Calculated properties

compound & symmetry & case & method & result & measured \\
\hline
tin monocarbide & No. 156 & - & DFT-PBEsol & lattice constant a 3.557 Å; lattice constant c 14.54 Å; density 6.814 g/cm³; mean distance to the nearest neighbour 2.178 Å; shortest distance from Sn to another atom 2.177 Å & - \\
CoNi5 & No. 10 & +1.5% biaxial strain in the (100) plane & DFT-PBEsol & lattice constant a 4.200 Å; lattice constant b 2.477 Å; lattice constant c 6.093 Å; density 9.233 g/cm³; mean distance to the nearest neighbour 2.435 Å; shortest distance from Co to its first shell of neighbours 2.438 Å & - \\
Mn5Fe & No. 8 & +0.8% biaxial strain in the (100) plane & DFT (r2SCAN) & lattice constant a 8.924 Å; lattice constant b 2.469 Å; lattice constant c 5.859 Å; density 8.796 g/cm³; mean distance to the nearest neighbour 2.398 Å; shortest distance from Mn to its first shell of neighbours 2.377 Å & - \\
elemental nitrogen & No. 15 & at 6 GPa & HSE06+D3 & lattice constant a 5.476 Å; lattice constant b 3.451 Å; lattice constant c 6.265 Å; density 1.683 g/cm³; mean distance to the nearest neighbour 1.100 Å; shortest distance from N to its first shell of neighbours 1.100 Å & N2 (solid) at ambient pressure: density 1.026 g/cm³ (solid nitrogen, cryogenic) \\
Rb2Cu2STe & Amm2 & -3% uniaxial strain along [010] & hybrid DFT (HSE06) & lattice constant a 5.218 Å; lattice constant b 5.154 Å; lattice constant c 15.49 Å; density 3.648 g/cm³; mean distance to the nearest neighbour 2.643 Å; shortest distance from Te to its first shell of neighbours 2.453 Å & - \\
ordered In0.25Al0.75S & No. 186 & +2% biaxial strain in the (0001) plane & HSE06+D3 & lattice constant a 3.695 Å; lattice constant c 32.28 Å; density 2.819 g/cm³; mean distance to the nearest neighbour 2.379 Å; shortest distance from Al to its first shell of neighbours 2.342 Å; longest distance from Al to its first shell of neighbours 2.577 Å & - \\
phosphorus(III) fluoride & No. 173 & at 3 GPa & rev-vdW-DF2 & lattice constant a 5.355 Å; lattice constant c 4.506 Å; density 2.610 g/cm³; mean distance to the nearest neighbour 1.610 Å; shortest distance from P to its first shell of neighbours 1.610 Å; longest distance from P to its first shell of neighbours 1.610 Å & - \\
Co9ZnGa2 & P4/mmm & -1.5% biaxial strain in the (001) plane & DFT-PBEsol & lattice constant a 3.482 Å; lattice constant c 10.84 Å; density 9.290 g/cm³; mean distance to the nearest neighbour 2.462 Å; shortest distance from Ga to its first shell of neighbours 2.462 Å; longest distance from Ga to its first shell of neighbours 2.518 Å & - \\
MgZn2Cl6 & No. 12 & -2.25% biaxial strain in the (001) plane & r2SCAN+rVV10 & lattice constant a 15.18 Å; lattice constant b 3.484 Å; lattice constant c 7.310 Å; density 3.242 g/cm³; mean distance to the nearest neighbour 2.449 Å; shortest distance from Zn to its first shell of neighbours 2.438 Å & - \\
BaAl2Ga2O7 & No. 176 & - & hybrid DFT (HSE06) & lattice constant a 5.014 Å; lattice constant c 13.45 Å; density 5.021 g/cm³; mean distance to the nearest neighbour 1.887 Å; shortest distance from Ba to its first shell of neighbours 2.782 Å; longest distance from Ba to its first shell of neighbours 2.895 Å & - \\
InNi4 & No. 71 & no spin & DFT (r2SCAN) & lattice constant a 2.783 Å; lattice constant b 3.241 Å; lattice constant c 13.61 Å; density 9.455 g/cm³; mean distance to the nearest neighbour 2.474 Å & - \\
RbKZrCl6 & I-4 & - & DFT (r2SCAN) & lattice constant a 7.102 Å; lattice constant c 10.45 Å; density 2.701 g/cm³; mean distance to the nearest neighbour 2.666 Å & - \\